compound, symmetry, method, result
hexagonal Li₂O₂, P6₃/mmc, r2SCAN, electronic contribution to the dielectric constant 2.88; minimum optical vibrational frequency 136 1/cm; maximum zone-center phonon frequency with LO-TO splitting 835 1/cm; Pekar factor 1/ε∞ − 1/ε_0 0.231
MgZrF₆, Fm3̄m, r2SCAN, electronic contribution to the dielectric constant 1.96; lowest zone-center optical phonon frequency -19 1/cm; maximum zone-center phonon frequency with LO-TO splitting 665 1/cm
Na5Li3Nb8O24, R3, r2SCAN, electronic contribution to the dielectric constant 4.76; lowest zone-center optical phonon frequency 91 1/cm; maximum zone-center phonon frequency with LO-TO splitting 909 1/cm; average frequency of the IR-active modes 181 1/cm
SrUON₂, Imma, r2SCAN, electronic contribution to the dielectric constant 8.56; minimum optical vibrational frequency -271 1/cm; maximum zone-center phonon frequency with LO-TO splitting 818 1/cm
rhombohedral LaGaO₃, -, r2SCAN, electronic contribution to the dielectric constant 4.65; lowest zone-center optical phonon frequency 37 1/cm; maximum zone-center phonon frequency with LO-TO splitting 719 1/cm
AgAlGeSe₄, I4̄, r2SCAN, electronic contribution to the dielectric constant 6.45; lowest zone-center optical phonon frequency 46 1/cm; maximum zone-center phonon frequency with LO-TO splitting 371 1/cm
NaSbF₆, R3̄, r2SCAN, electronic contribution to the dielectric constant 1.86; lowest zone-center optical phonon frequency 80 1/cm; maximum zone-center phonon frequency with LO-TO splitting 694 1/cm
Rb2CuVS4, Fddd, r2SCAN, electronic contribution to the dielectric constant 4.54